Calculated properties

* AgAlSeS in Cc, #9, (20-1) slab: r²SCAN γ_surf 0.5 J/m²
* Sc₂TeO₆ in P4₂/mnm, #136, (100) slab: r²SCAN γ_surf 1.3 J/m²
* Li₂CuSn in F-43m, #216, (110) slab: r²SCAN γ_surf 0.8 J/m²
* Li₃CuNb₈O₂₂ in P1, #1, (01-2) slab: r²SCAN (remark: perhaps lowered by a distortion) γ_surf 0.9 J/m²
* La3Ge5 in Fdd2, (001) surface: r²SCAN γ_surf 0.8 J/m²
* TiPtZn₂ in F-43m, #216, (221) slab: r²SCAN γ_surf 1.8 J/m²
* Sc₂IrO₆ in P321, #150, (0001) slab: r²SCAN (remark: may be polar) γ_surf 1.4 J/m²
* BeGeSb₂ in I-42d, #122, (112) slab: r²SCAN (remark: may be polar) γ_surf 0.8 J/m²